Computed values

crystal, symmetry, case, method, result
Mg2RhAu, Fm-3m, "neutral missing Au atom, supercell size: 32 atoms", r2SCAN, mean outward shift of the defect site's first shell of neighbours -0.103 Å; largest shift of a host atom 0.103 Å
Mg3HfAu4, P4/mmm, "(110) slab, thickness t = 4.6 Å", PET-OMAD-S (machine-learned potential), surface energy 1.04 J/m2